Q: What does GGA-PBEsol give for rhodium dioxide (I4/m, #87) (remark: the magnetic order is undecided)?
A: The magnetic moment per atom is 0.0 Bohr magnetons per atom.

Task: estimate the r²SCAN+rVV10 result for the (010) surface of Cs6Ta5ReOCl4F30 (P1).
Answer: surface energy γ 0.1 J/m^2

Task: estimate the r²SCAN+rVV10 result for Cd7 In3 Rb4 Sb13 (R3m, #160) (temperature: 300).
Answer: lattice thermal conductivity along [001] at 300 K obtained by solving the BTE with r2SCAN force constants 0.86 W m⁻¹ K⁻¹

Task: estimate the phonons alone in r²SCAN, at 300 K result for Cu1 In1 Mg2 (P4/mmm, #123) (spin-orbit: if heavy).
Answer: phonon-limited electrical resistivity at 300 K (r2SCAN, including any spin-orbit correction) 7.07 μΩ·cm and conduction-electron mean free path at 300 K calculated with r2SCAN plus any correction for spin-orbit interaction 14.7 nm

Task: estimate the r²SCAN result for Ba3ZnTa2O9 (P-3m1).
Answer: formation energy from the elements -3.1 eV atom⁻¹

Q: What does r²SCAN give for Ca7 Ge6 La2 O34 Pb6 Si3 (P-6, #174)?
A: The cell volume per atom is 15 Å3/atom.

Task: estimate the r²SCAN result for the (110) surface of Ba6ThO8 (Fm-3m).
Answer: surface energy γ 0.7 J/m^2

Task: estimate the r²SCAN+U result for Cs1 Cu1 O1 (I41/acd, #142).
Answer: bulk modulus K 26 GPa